Simulation summary

Within MACE-MPA-0 (machine-learned potential), a C substitutional on N (site 1 of 4) in α-silicon nitride (on 1 of 16 sublattice sites) is found to have a substitutional energy of 2.8 eV.
Within PBE, bcc cobalt is found to have a net magnetic moment μ of 1.7 μB per atom. In the lab, it shows a saturation moment per atom of 1.41 μB (bcc).
Mn substituting for Co in CoNi3Si4 (space group R3) (1 in 4) was studied in BLYP, where its N(E) within ~0.4 eV of EF equals 0.345 states/eV per atom.
Within PBE, Ge4Bi3SbTe10 (space group Pm) is found to have a mean atomic volume of 34 Å^3/atom.
Within PBEsol, MgGeO2 (space group Pnma) is found to have a calculated band gap of 1.1 eV.
ferroelectric lithium niobate (space group R3c) was studied in WC (remark: doubtful: it includes the strain energy of another functional's geometry), where its formation energy equals -2.7 eV/atom. In experiments on LiNbO3 (R3c), the formation enthalpy is -1338 kJ/mol, or -2.774 eV/atom.
A (11-20)-oriented surface of hexagonal cadmium telluride (7.0 Å thin film) was studied in PBE, where its surface energy γ equals 0.2 J/m2.
An In substitutional on Zn in Mg4ZnO5 (space group R-3m) (on 1 of 4 sublattice sites) was studied in r²SCAN (remark: doubtful), where its net magnetic moment of the simulation cell (spin only) equals 0.125 Bohr magnetons and its maximum spin magnetic moment on a single atom equals 0.014 Bohr magnetons.
Within PW91, a Cl substitutional on C in vanadium aluminum carbide MAX phase (doped with 12.5% chlorine) is found to have a N(E) within ~0.4 eV of EF of 0.612 states/eV per atom.
Within PBE, Al2CS (space group R3m) is found to have a K0 of 89 GPa.
A two-dimensional crystal of yttrium chloride (YCl3) (space group C2/m) (1L) was studied in r²SCAN+D3(BJ), where its calculated direct gap Eg,dir equals 5.587 eV.
Within PBEsol, the (100) surface of IrPdGe (space group P4/nmm) (9.6 Å film) is found to have a surface energy γ of 1.6 J/m2.
A Cl substitutional on O in eitelite Na2MgC2O6 (on 1 of 24 sublattice sites) was studied in r²SCANh, where its calculated widest gap in the density of states around EF equals 3.427 eV, its calculated electronic gap between occupied and empty levels equals 3.427 eV, its net magnetic moment of the simulation cell (spin only) equals 1 Bohr magnetons and its maximum spin magnetic moment on a single atom equals 0.183 Bohr magnetons.
Within LDA, a two-dimensional crystal of rhombohedral tungsten disulfide (3-layer-thick film) (remark: doubtful) is found to have an EA of 4.0 eV.
A neutral O-site vacancy (site 4 of 4) in MgZn3O4 (space group P3m1) (vs. pure elements, 32 atoms/cell) was studied in r²SCAN (remark: doubtful: it includes the strain energy of another functional's geometry), where its E_f equals 4.0 eV.
Within PBEsol, a (100)-oriented surface of barium monosilicide (BaSi) (space group Cmcm) (5.0 Å thin film) is found to have a work function of 2.3 eV.